When Ag2In4Ni2BiSb3 in C2 is calculated with MACE-MPA-0 (machine-learned potential) (remark: doubtful: the cell and its end members may not have kept one structure), the mixing enthalpy with respect to F222 AgIn2NiBi2 and F222 AgIn2NiSb2 is -4.357 meV/atom.
We ran PBEsol on KInCl3 in R3 and found that its mean high-frequency relative permittivity is 3.542 and its direction-averaged n(0) is 1.882.
We ran r2SCAN on Al4NPAs2 in P-42m (under biaxial strain of -2% in the (001) plane) and found that its lowest optical phonon frequency at Γ (imaginary shown as negative) is 114.4 1/cm.
We ran HSE06 on BaPbWO6 in P312 and found that its computed band gap is 2.8 eV.
When Ba2SrPbPt2O6 in Cm (+1.6% biaxial strain in the (010) plane) is calculated with PBEsol (remark: without LO-TO splitting), the maximum zone-center phonon frequency (no LO-TO splitting) is 622 1/cm.
When ScV3O6 in R3 is calculated with MACE-MPA-0 (machine-learned potential), the average volume per atom is 11 Å³ per atom.
When magnesium telluride (MgTe) in F-43m (+2% uniaxial deformation along [001]) is calculated with PBEsol+D3(BJ)-ATM (remark: without LO-TO splitting), the maximum zone-center phonon frequency (no LO-TO splitting) is 252 1/cm. In the lab, unstrained MgTe (phase not stated) shows a zone-centre TO phonon of 235 cm⁻¹ (300 K, Raman spectroscopy).
We ran r2SCAN on MgCu2Ga2S5 in Cm and found that its orientationally averaged effective hole mass (harmonic average) is 0.814 m_e and its max. Γ phonon freq. (computed cell) is 404.6 1/cm.